MoCo₂Si₆ in P-3m1 (at p = 5 GPa) was studied in PBEsol, where its density of electronic states g(E) within roughly 0.2 eV on either side of the Fermi level equals 0.369 states/eV per atom.
ordered CuIn₀.₅Al₁.₅ in Fmm2 was studied in LDA (VWN), where its density of electronic states g(E) within roughly 0.2 eV on either side of the Fermi level equals 0.349 states/eV per atom.
VHfTaS6 in P3m1 (+1% uniaxial strain along [1-100]) was studied in PBE, where its density of electronic states g(E) within roughly 0.2 eV on either side of the Fermi level equals 0.341 states/eV per atom, its spin polarization near the Fermi level equals 42.62 % and its maximum local spin moment equals 1.419 Bohr magnetons.
Within LDA, PbAlAsSe in P4/mmm (at the lattice parameters of SnAlAsSe) is found to have a density of electronic states g(E) within roughly 0.2 eV on either side of the Fermi level of 0.230 states/eV per atom and an average Fermi velocity of 9.922 10⁵ m/s.
TiTa₃C₄ in P3m1 was studied in LDA, where its density of electronic states g(E) within roughly 0.2 eV on either side of the Fermi level equals 0.514 states/eV per atom.
Al₃CuS₃Te₂ in P-62m was studied in LDA, where its density of electronic states g(E) within roughly 0.2 eV on either side of the Fermi level equals 0.212 states/eV per atom.
AuCd₃ in Pm-3m ((001)-plane biaxial strain: -0.8%) was studied in LDA, where its density of electronic states g(E) within roughly 0.2 eV on either side of the Fermi level equals 0.293 states/eV per atom.
MoCo₃GeSi₃ in R3 (at p = 4 GPa) was studied in LAK (remark: doubtful: the average over energy may be far from the value at the Fermi level itself, and can even change the other way), where its density of electronic states g(E) within roughly 0.2 eV on either side of the Fermi level equals 0.679 states/eV per atom.
Within PBE, TiS in R-3m is found to have a density of electronic states g(E) within roughly 0.2 eV on either side of the Fermi level of 0.796 states/eV per atom.
Within LDA, ordered Ge₀.₂Sn₀.₈C in R3m is found to have a density of electronic states g(E) within roughly 0.2 eV on either side of the Fermi level of 0.341 states/eV per atom.
TaMoN2 in R-3m was studied in rev-vdW-DF2, where its density of electronic states g(E) within roughly 0.2 eV on either side of the Fermi level equals 0.673 states/eV per atom and its average Fermi velocity equals 5.513 10⁵ m/s.
Within r2SCAN, MoCSi in I4mm is found to have a density of electronic states g(E) within roughly 0.2 eV on either side of the Fermi level of 0.598 states/eV per atom and an average Fermi velocity of 4.654 10⁵ m/s.